DFT results

HSE06 gives the (10-10) surface of Hf5MoN6 in P-62m (9.2 Å film) (remark: doubtful: it includes the strain energy of another functional's geometry) an E_surf of 2.64 J m⁻².
r2SCAN predicts that a (101)-oriented surface of In4 Pd1 Zn1 in P4/mmm, no. 123 (7.4 Å slab) has an E_surf of 0.70 J m⁻².